First-principles data

Formula; Symmetry; System; Theory; Surface energy σ [J m⁻²]
Cd15Be8PdO24; P1; (010) surface; DFT (r2SCAN); 0.9